Simulation summary

DFT-HSE06 predicts that Nb<sub>Hf</sub>-Va<sub>O</sub> in baddeleyite-type HfO<sub>2</sub> (O site in a shell of 3 Hf, mean radius 2.08 Å, charge states +3 and +2 with net moments of 0 μB and 1 μB respectively) (remark: the pair isn't bound at some charges; such values missed their lab check) has an E<sub>rel</sub> (q = +3, from the q = +2 geometry) of 1.10 eV, a S (q = +3, from the q = +2 geometry) of 28, an effective mode energy in charge state +3, one-dimensional +3/+2 configuration coordinate of 33 meV, an E<sub>rel</sub> (q = +2, from the q = +3 geometry) of 1.12 eV, a S (q = +2, from the q = +3 geometry) of 27 and an effective mode energy in charge state +2, one-dimensional +3/+2 configuration coordinate of 36 meV.